First-principles data

amorphous SiO2 with 1.4 free OH per nm², reaction Si* + 2 B(CH3)3(g) → [2 B in Si's place, with 2 CH3 adsorbed]* + Si(CH3)4(g) at a top Si atom (originally bonded to 4 O), 1.45 nm² cell by r²SCAN+rVV10 (remark: not checked against measurements; a state may be metastable; one patch of a glass that a learned potential made; the site is in a strained three-membered ring; the surface is metastable, as it has a lower form) => conversion-step reaction energy (negative = exothermic) -2.44 eV
H⁻ + Ru(CO)$_2$⁺ ion-pair channel of gas-phase RuH(CO)$_2$ under electron impact by CCSD(T)//ωB97X-D3(BJ) (remark: not checked against measurements) => thermodynamic threshold energy at 0 K 9.46 eV
CH$_2$-bridged OSG (SiCOH) with CH$_2$ at 25% of the bridging sites (modeled as Si$_{32}$C$_{16}$O$_{48}$H$_{32}$), reaction Si-O + H2O → Si-OH + H-O of one molecule with one Si-O bond, representative scissile bond of 1.63 Å, attacked Si center bearing 2 O and 2 C, departing O 2-fold coordinated by Si with a bond angle of 145° by PBE0-D3(BJ) on r²SCAN+rVV10 geometries (remark: not checked against measurements; the glass is a bond-switching model) => energy of the pre-reaction complex relative to the gas-phase molecule and the bare glass -0.50 eV
the gas-phase reaction SiEt4 + H2O → SiEt3(OH) + C2H6 by PBE0-D3(BJ) (remark: not checked against measurements; the barrier from the reactants' complex may be much higher) => one-step enthalpic barrier at 298 K, measured from the isolated reactants 197.9 kJ mol⁻¹, activation entropy at 298 K and 1 bar for a single step, relative to separated reactants -151 J/(mol K)
gaseous AsH3, name: arsine by binary-encounter-Bethe (BEB) theory on Hartree-Fock orbitals with an ωB97M-V threshold (remark: not checked against measurements) => ionization rate constant K$_{iz}$ for Maxwellian electrons at T$_e$ = 2 eV 1.7e-16 m³/s, ionization rate constant K$_{iz}$ for Maxwellian electrons at T$_e$ = 3 eV 1.4e-15 m³/s, ionization rate constant K$_{iz}$ for Maxwellian electrons at T$_e$ = 5 eV 8.8e-15 m³/s, ionization rate constant K$_{iz}$ for Maxwellian electrons at T$_e$ = 10 eV 4.3e-14 m³/s
reaction W(CO)$_3$(PH$_3$)(g) → W(CO)$_3$(g) + PH$_3$(g) by r²SCAN-D4//ωB97X-D3(BJ) (remark: not checked against measurements) => dissociation energy at 0 K 1.60 eV
ordered Hf$_{0.5}$Zr$_{0.5}$O$_2$ (Pc), platinum at the hafnium position, net spin moment: 1 μB for charge +1, 0 μB for charge 0 by HSE06 (remark: the host also self-traps holes; such energies were too low in their lab check) => vertical emission energy for radiative hole capture at charge state 0 0.11 eV, vertical valence-band-to-defect transition energy, initial charge +1 2.06 eV
gas-phase reaction SiI3OCH3 → SiI2OCH3 + I by optB88-vdW//PBE0-D3(BJ) => molar reaction enthalpy at 298 K 268.9 kJ mol⁻¹
interstitial O near the interface of SiO2 on Si(001) under 1.5% biaxial compression, 6.0 Å into the amorphous SiO2 from interface 1, bonded to 2 Si at charge 0, bonded to 2 Si at charge -2, Fermi level at the VBM of Si, against O2 molecules by r2SCAN (remark: one site in one model; probably a metastable form; the defect moves or rebonds away from this site; not converged with the cell's size; its depth differs with its charge; not checked against measurements) => formation energy for a defect charge of -2 -0.97 eV
reaction Ru(cyclo[CCHCHCHCH])* → Ru* + cyclo[CCHCHCHCH]* on Ru/Si-terminated CsCl-type RuSi(110) by RPBE//rev-vdW-DF2 (remark: no saddle, and the path may rise further) => ΔE$_{max}$ of the proposed path vs. adsorbed reactant 1.75 eV
gas-phase reaction RuCpI(CO)2 → RuCpI(CO) + CO by a collision-limit estimate on PBE0-D3(BJ) (remark: not checked against measurements) => upper-bound log10 k(p→∞) at 200 °C, with k in s⁻¹ -2.1, upper-bound log10 k(p→∞) at 300 °C, with k in s⁻¹ 1.5, upper-bound log10 k(p→∞) at 400 °C, with k in s⁻¹ 3.9
pair of neutral Ne and Rb atoms in vacuum, lowest-lying state found, classical elastic scattering, repulsive part of the interaction, vs. relative kinetic energy by scalar-relativistic r²SCAN (remark: not checked against measurements) => diffusion cross section at 100 eV 3.13 Å², diffusion cross section at 300 eV 1.77 Å², diffusion cross section at 1000 eV 0.870 Å², diffusion cross section at 3000 eV 0.390 Å²
Si$_3$Ge (P-4m2) doped with boron to 2.5×10²⁰ cm⁻³ (2.08% of the germanium sites), ordered alloy, periodically repeated neutral dopants, lattice constants fixed at the undoped r2SCAN values, no SOC by LAK on r²SCAN geometries (remark: not checked against measurements) => energy of the conduction valley at 0.33 of the way from Γ to Z relative to the band edge (undoped host) 0.156 eV, change on doping in the energy of the conduction valley at 0.33 of the way from Γ to Z relative to the band edge -0.005 eV
hexagonal lanthana (P$\bar{3}$m1), oxygen divacancy, charge +1, spin 1/2, on the O site with 6 La at a mean 2.73 Å and the O site with 4 La at a mean 2.39 Å, about Cs symmetry, nucleus: O with 6 La at 2.55 to 2.80 Å, 6.18 Å from the atom with the most spin, mean of 2 alike by HSE06 => local p-channel spin population (PAW-sphere projection) 0.003 electrons
gas-phase reaction CH2CHI → C2H2 + HI by ωB97M-V//PBE0-D3(BJ) (remark: this method missed its lab check on main-group barriers; spin-contaminated) => enthalpy barrier at 298 K for one step 264.3 kJ mol⁻¹
heavily doped InGaZnO$_4$ (R3m) in which 1.4×10²¹ niobium atoms per cm³ replace 11.1% of the indium atoms, periodically doped crystal, Ga and Zn segregated by layer, neutral dopants in a C$_s$ configuration, cell held at the pristine r2SCAN size and shape, no spin-orbit interaction by HSE06 on r²SCAN geometries (remark: this method missed its lab check; another form is close in energy, and other methods may prefer it) => free-carrier optical mass for light polarised along c (rigid-band host, equal electron concentration) 0.534 m_0, m*$_{opt}$ ⊥ c (undoped host, rigid bands, same n) 0.424 m_0
amorphous SiO2 on amorphous InGaZnO4, O vacancy (charge 0; 1.3 Å into the amorphous InGaZnO4 from the interface; nearest its centre are Ga at 1.5 Å, In at 1.6 Å and O at 2.7 Å) in a stack by PBEsol on HSE06 geometries (remark: atoms' shifts narrowly missed their lab check; one small model of the interface; includes a wider rearrangement of the stack) => defect-induced initial-state O 1s CLS of a single atom at 3.3 Å from the centre of the defect -0.41 eV, initial-state contribution to the defect-induced O 1s binding-energy shift ΔE$_B$ of an individual atom 3.4 Å from the defect center (algebraically lower of 2 distinct shifts at that distance) -0.14 eV, defect-induced ΔE$_B$(O 1s) (initial state, one atom 3.4 Å from the defect center, higher of 2 distinct values there) 0.03 eV, defect-induced initial-state Si 2p CLS of a single atom at 3.4 Å from the centre of the defect -0.09 eV, defect-induced initial-state O 1s CLS of a single atom at 3.5 Å from the centre of the defect -0.85 eV
silicon atom replacing tungsten in a free-standing 2H-WSe$_2$ monolayer by r²SCAN+rVV10 (remark: such values missed their lab check) => (2−/−) CTL above the VBM 1.82 eV, (2−/−) CTL below the CBM -0.12 eV, Fermi-level position of the -1/-2 charge-state transition, with the vacuum level as zero -3.52 eV
Si in place of one Rh atom 4.3 Å below the Al/Rh-terminated RhAl(110) surface by rev-vdW-DF2 (remark: this method missed its lab check on pure metals) => substitutional energy of Si at the Rh site (μ_Si and μ_Rh from the pure solids) 3.45 eV
CH$_2$NH$_2$* → CH$_2$* + NH$_2$* on Si-terminated PtSi(011) (b < a < c) by optB88-vdW//rev-vdW-DF2 (remark: the same calculation in rev-vdW-DF2 missed its lab check) => forward activation barrier from the adsorbed reactant 0.69 eV
LiIr (P-6m2) by r²SCAN + spin-orbit coupling + Boltzmann transport (remark: the same calculation in r2SCAN missed its lab check) => a-axis phonon-limited resistivity at 295 K 10.8 uOhm cm, ρ$_c$(295 K), phonon-limited 1140 uOhm cm, average electrical resistivity over crystal directions at 295 K, phonon scattering only 16.1 uOhm cm
hydroxyl-covered monoclinic ZrO$_2$($\bar{1}$11) with a bridging OH density of 4.5 × 10¹⁴ cm⁻², Zr atom (in C9H24N3Zr; bonded to 3 N, and to 2 O of the surface) of the adsorbed product of the step O-H* + Zr(NEtMe)4 → O-Zr(NEtMe)3* + HNEtMe, adsorbed at an areal density of 0.75/nm² by PBEsol ΔSCF on r²SCAN+rVV10 geometries (remark: its lab check passed, but had no case like this; its calibration, in a metal, may not carry over; the product may have lower forms; less sure for a transition metal in a compound) => Zr 3d5/2 XPS binding energy referred to the vacuum level of the surface before adsorption and calibrated to a single measured peak 185.00 eV
β-silicon nitride, oxygen at the nitrogen position paired with an oxygen interstitial, Cs-symmetric defect, net charge -1 by RPBE at r²SCAN's lattice (remark: the structure may be metastable in r2SCAN) => mean O–Si distance over 2 neighbors of the defect O with the longer nearest-Si distance 1.653 Å, shortest O–Si bond length at the defect 1.612 Å
amorphous In-Ga-Zn oxide (In:Ga:Zn = 5:1:3), O atom (neighbours Zn at 1.91 Å (which has 4 O), Zn at 2.00 Å (4 O), Zn at 2.03 Å (5 O), In at 2.12 Å (5 O)), defect-free, quenched sample 1, 1 eV broadening, energy scale calibrated to ZnO's measured peak by r²SCAN with a full core hole (remark: such values missed their lab check; a learned potential made the glass) => O K-edge absorption onset at a cross section of 0.25 Mb 532.13 eV, E$_{centroid}$ (O K-edge XAS, 528–548 eV) 538.61 eV, energy position of peak 1 of 2 in the O K-edge X-ray absorption near-edge structure 534.8 eV, O K-edge photoabsorption peak location (no. 2 of 2) 544.5 eV
amorphous In-Ga-Zn oxide (In:Ga:Zn = 3:1:1), Ga atom (neighbours O at 1.83, 1.84 and 1.88 Å; nearest metal Ga at 3.16 Å; 1.89 Å from the defect) with the most spin in its sphere at an O vacancy (charge +1; the missing O was bonded to 2 In, 1 Ga and 1 Zn; nearest metals Ga at 1.9 Å, In at 2.4 Å, In at 2.5 Å, Zn at 2.5 Å and In at 3.6 Å) by HSE06 on r²SCAN geometries (remark: a learned potential made the glass; it may ionize in a larger cell; this form is never the stable one in HSE06) => s-orbital spin population in the atom's PAW sphere 0.081 electrons, l = 1 projected spin population in the atom's PAW augmentation sphere 0.075 electrons, on-site d spin population (PAW sphere) 0.010 electrons
diamond cubic silicon, vanadium interstitial, net spin moment: 3 μB for charge +2, 4 μB for charge +1 by r2SCAN (remark: this level is far from its measurements; such values missed their lab check) => luminescence band width at 0 K for capture of an electron by the defect with charge +2 0.06 eV, 0 K emission peak width (FWHM) for capture of a VBM hole by the +1 charge state 0.06 eV
gas-phase reaction Ir(hfac)(CO)2 + NH3 → Ir(NH2)(CO)2 + Hhfac, hfac: hexafluoroacetylacetonato by CCSD(T)//PBE0-D3(BJ) (remark: not checked against measurements) => enthalpy change of the reaction at 298 K 140.7 kJ mol⁻¹
CH$_3$C(C)CH$_2$ surface species on a Mo$_5$Si$_3$(110) slab with silicon termination by RPBE//rev-vdW-DF2 (remark: the same calculation in rev-vdW-DF2 missed its lab check) => formation energy relative to CH$_4$(g) and H$_2$(g) 4.75 eV
amorphous WO$_3$ with 4.1 OH/nm² (model of the native oxide on W), reaction AcOH → OAc* + H* (by O-H scission; AcOH = acetic acid), 1.46 nm² supercell by rev-vdW-DF2//r²SCAN+rVV10 (remark: r2SCAN+rVV10 missed its lab check on barriers; a higher saddle may lie on the way; an unconfirmed saddle; one patch of a glass that a learned potential made) => activation barrier from the adsorbed state 0.86 eV, transition-state level, with the zero of energy at the separated reactants -0.18 eV
m-hafnia, rhenium at the hafnium position, N↑ − N↓ equivalent to 0 μB at q = -3 and 1 μB at q = -4, higher-lying local minimum at q = -3 by HSE06 (remark: one charge is never the lowest (negative U); a lower electronic state was found) => (4−/3−) CTL above the VBM 4.31 eV, (4−/3−) CTL below the CBM 1.41 eV
bismuth rhenium oxide BiRe$_2$O$_6$ (C2/c), structure optimized with r2SCAN, axes chosen so that a > c > b by r²SCAN + spin-orbit coupling => ⟨v$_F$⟩ 2.95 ×10⁵ m/s
reaction MoI* + H* → Mo* + HI* on Mo/N-terminated β-Mo2N(001) by r²SCAN+rVV10//rev-vdW-DF2 (remark: this method puts whole depositions too far uphill) => reaction energy relative to isolated adsorbed species, without coadsorbate interactions 2.53 eV